Hf1 Pd7 (space group I4/mmm, tetragonal) | DFT-r2SCAN | interband part of Im ε(ω) at a photon energy of 3 eV 13 | interband part of Im ε(ω) at a photon energy of 5 eV 7.8
BaAg2In (space group R-3m) | DFT-r2SCAN | CIELAB lightness L* 82 | CIE 1976 a* coordinate -7 | CIELAB b* 23 | metric chroma C*$_{ab}$ 24
MgPtAuIn (space group P4mm) | DFT-r2SCAN | electronic density of states at the Fermi level N(E$_F$) 0.28 per eV per atom
Au6 Cu1 Sb1 (space group P4/mmm, tetragonal) | DFT-r2SCAN | heat of formation 0.1 eV/atom